Calculated properties

C12H22Er2O23 [P1] was studied in r2SCAN+rVV10, where its distance to the next valence band equals 0.01 eV.